{"compound": "HfS₄Zr", "space_group": "#12", "system": "2D form, 1 layer thick", "method": "LDA", "computed band-gap energy [eV]": 0.96}
{"compound": "B2 AlNi(110)", "space_group": "#221", "system": "slab thickness = 14.2 Å", "method": "PBEsol", "density of states within about 0.2 eV of the Fermi energy [states/eV per atom]": 0.482}
{"compound": "MoSeTe", "system": "2D form", "method": "r2SCAN", "remark": "doubtful", "electron affinity (EA) [eV]": 3.85}
{"compound": "NiAs-type SnCu", "space_group": "P63/mmc", "system": "Au substituting for Cu, 25% Au", "method": "PBEsol", "density of states within about 0.4 eV of the Fermi energy [states/eV per atom]": 0.330}
{"compound": "Na3As-type Li₃P(112̄0)", "system": "slab thickness = 6.3 Å", "method": "PBE+D3", "IP [eV]": 4.19}
{"compound": "GeSi", "space_group": "#40", "system": "neutral vacant Ge site (VGe) (next to 1 Ge and 3 Si), 32-atom supercell", "method": "GFN1-xTB (tight binding)", "remark": "doubtful: a label or description may not fit the structure that was computed", "computed energy gap between occupied and unoccupied states [eV]": 0.000}
{"compound": "CdMoO₆Te", "space_group": "#113", "method": "PBE+D3(BJ)", "conduction-band effective mass [m0]": 1.59}
{"compound": "tetragonal Si₂W(110)", "space_group": "#139", "system": "slab thickness = 11.4 Å", "method": "PET-OMat-S (machine-learned potential)", "surface energy σ [J m⁻²]": 2.04}